Calculated properties

r2SCAN run on orthorhombic yttrium scandium gallium nitride YSc6GaN8 (Pmm2), As atom occupying a N lattice site (site 4 of 8), 1/16 substitution finished: substitution energy = 4.69 eV
HSE06 run on Na2MnTeO6 (R3), Se substituting for O (3-fold site), 1 in 24 finished: calculated max. energy gap near EF = 2.646 eV, calculated energy separation between the highest filled and lowest empty states = 2.646 eV, net μ_spin per cell = 12 Bohr magnetons, largest single-site spin moment (m_max) = 2.844 Bohr magnetons
r2SCAN0 run on monoclinic Rb2ZnAsH (P2_1/m), neutral H vacancy, supercell size: 30 atoms finished: calculated energy separation between the highest filled and lowest empty states = 1.699 eV, net μ_spin per cell = 1 Bohr magnetons, largest single-site spin moment (m_max) = 0.082 Bohr magnetons
HSE06+D3 run on monoclinic W2S3Te (P2/m) finished: calculated Eg^dir = 1.783 eV, hole conductivity effective mass (directional harmonic mean) = 0.819 m0
r2SCAN+rVV10 run on TaNb2WTe8 (Imm2) finished: average volume per atom = 26.6 Å³ per atom
HSE06 run on Nb3Ir (Pm-3n), Ge substituting for Nb, 1 in 24 finished: DOS near EF (about ±0.4 eV) = 0.468 states/eV per atom
PBEsol run on orthorhombic indium aluminum arsenide InAl2As3(100) surface (Pmn2_1), 6.2 Å thick layer finished: EA = 4.90 eV
BEEF-vdW run on tetragonal Hf-Ti-Nb-Mn compound HfTiNbMn3 (I4/mmm) (remark: doubtful) finished: average volume per atom = 14.5 Å³ per atom